First-principles data

bare Cu(111) versus amorphous SiO2 with 4.1 OH per nm², initial uptake of tetraisopropoxohafnium after the inhibitor aniline (100 Pa; a full layer wherever it stays), precursor at 10 Pa | transition-state theory on optB88-vdW//r2SCAN+rVV10 (no better than guessing on published processes) (remark: r2SCAN+rVV10 missed its lab check on sticking probabilities; first steps on ideal surfaces, not a film's selectivity; one patch of a glass that a learned potential made; the slab has a lower form; this approach missed its lab check on selectivity; uptake on Cu(111) is rough) | log10 of the relative uptake rate on Cu(111) versus SiO2 at 150 °C 0.0